Calculated properties

At the r²SCAN level, Mg7Rh2In2 in Immm shows a colour CIELAB (L*) of 81, a colour CIELAB (a*) of 0.00, a colour CIELAB (b*) of -2 and a colour CIELAB (C*) of 2.

At the r2SCAN+U level, Mn2Am2O7 in Fd-3m shows a colour CIELAB (L*) of 49, a colour CIELAB (a*) of -7, a colour CIELAB (b*) of -3 and a colour CIELAB (C*) of 8.

At the r²SCAN level, CaRhCuGe2 in I-4m2 shows a colour CIELAB (L*) of 69, a colour CIELAB (a*) of 13, a colour CIELAB (b*) of 5 and a colour CIELAB (C*) of 14.

At the r²SCAN level, La2MgIr5B2 in P4/mbm shows a colour CIELAB (L*) of 76, a colour CIELAB (a*) of 0.00, a colour CIELAB (b*) of 5 and a colour CIELAB (C*) of 5.

According to r²SCAN, CoNiCu in P3m1 has a colour CIELAB (L*) of 86, a colour CIELAB (a*) of 0.00, a colour CIELAB (b*) of 5 and a colour CIELAB (C*) of 5.

According to r²SCAN, Mg3Au2Zn4 in C2/m has a colour CIELAB (L*) of 88, a colour CIELAB (a*) of 0.00, a colour CIELAB (b*) of 2 and a colour CIELAB (C*) of 2.

At the r²SCAN level, Ga2Sn in I4/mmm shows a colour CIELAB (L*) of 96, a colour CIELAB (a*) of 0.00, a colour CIELAB (b*) of 0.00 and a colour CIELAB (C*) of 0.00.

According to r²SCAN, Ti4NbN4 in I4/m has a colour CIELAB (L*) of 85, a colour CIELAB (a*) of -3, a colour CIELAB (b*) of 6 and a colour CIELAB (C*) of 7.